Calculated properties

compound & functional & result \\
\hline
LiF (100)/LiI (100) & r2SCAN+rVV10 with HSE06 band edges & valence band offset E_v(LiF) − E_v(LiI) -4.61 eV; conduction band offset E_c(LiF) − E_c(LiI) 2.28 eV \\
GaSe/WSSe bilayer & r2SCAN+rVV10 with HSE06 band edges & conduction band offset E_c(GaSe) − E_c(WSSe) -0.0290 eV \\